Calculated properties

formula & case & theory & WBI of the La–O bond to the ligand's carboxyl group & lanthanum–hydroxo Wiberg bond order (WBO) & minimum La–water Wiberg bond order & maximum lanthanum–water bond order (Wiberg) \\
\hline
aqueous [La(C2O4)(OH)(H2O)5] & distorted dodecahedral, singlet, ligand bound by 2 carboxyl O; ligand, in any protonation state: oxalate & ωB97M-V/SMD//B3LYP-D4 with no outer waters & 0.34 & 0.51 & 0.16 & 0.24 \\